Simulation summary

At the r2SCAN+rVV10 level, the band of the antisymmetric C-H stretch of CH3 bonded to C (mixed with the antisymmetric C-H stretch of CH3 bonded to N; 8 modes per cell) at the reacting site after the step Hf(NEtMe)4 → Hf(NEtMe)3* + NEtMe* on Si(100)-p(2×2) (clean, buckled dimers) (1.2 nm² surface cell) (remark: the product may have lower forms) shows a harmonic wavenumber (intensity-weighted mean) of 3082 cm-1, an anharmonic wavenumber (Morse estimate) of 2953 cm-1 and a harmonic wavenumber with D in place of H of 2281 cm-1.